| crystal | space group | method | modulus of rigidity (G) [GPa] | modulus of elasticity [GPa] | expt. |
|---|---|---|---|---|---|
| LiSrN | No. 62 | r²SCAN | 27 | 71 | - |
| Cs₅Hg₁₉ | No. 87 | r2SCAN+rVV10 | 7 | 18 | - |
| Sc₅Ni₄Si₆ | No. 71 | r²SCAN | 85 | 211 | - |
| MgTiGa₂ | No. 123 | r²SCAN | 69 | 163 | - |
| CsCl-type HfCo | - | r²SCAN | 86 | 216 | - |
| PdAg24Sn7 | Imm2 | r²SCAN | 27 | 73 | - |
| AgC6N5H4 | P-1 | r2SCAN+rVV10 | 8 | 22 | - |
| InSiS₃ | No. 148 | r2SCAN+rVV10 | 21 | 53 | - |
| Sc11Os4 | Fm-3m | r²SCAN | 31 | 84 | - |
| Ti₂MoGe₆ | No. 21 | r²SCAN | 111 | 264 | - |
| Sr₈Mn₄SnGe₇O₄S₂₄ | No. 8 | r²SCAN | 20 | 53 | - |
| CaTi₂O₅ | No. 59 | r²SCAN | 47 | 117 | - |
| BeZnSi₂As₄ | No. 82 | r2SCAN+rVV10 | 56 | 136 | - |
| thenardite (Na2SO4) | Fddd | r²SCAN | 25 | 64 | shear modulus 22.3 GPa (thenardite, single crystal, 298 K, isotropic aggregate value) |
| LiMg3Zn | Cmcm | r²SCAN | 33 | 80 | - |
| BeHfTe | No. 63 | r2SCAN+rVV10 | 39 | 95 | - |